Simulation summary

r2SCAN with semicore states predicts that an O atom (bonded to 4 Zn at 1.92 to 2.02 Å) in non-crystalline Ga-Zn oxide of metal composition Ga:Zn = 1:5 (quenched, defect-free, sample ID 7) (remark: such values missed their lab check; a learned potential made the glass) has a quadrupole coupling C_Q of ¹⁷O of -1.26 MHz.
LAK on r2SCAN geometries gives an O atom (bonded to 3 Ga; 3.80 Å from the defect) at interstitial H (charge -1; as a hydroxyl; nearest metals Zn at 2.3 Å, Ga at 2.4 Å, Zn at 2.9 Å, Ga at 2.9 Å and Ga at 3.1 Å) in non-crystalline Ga-Zn oxide of metal composition Ga:Zn = 2:1 (remark: such values missed their lab check; a learned potential made the glass; metals trap two of the electrons; includes a lasting rearrangement of the glass) a quadrupole coupling C_Q of ¹⁷O of 5.60 MHz.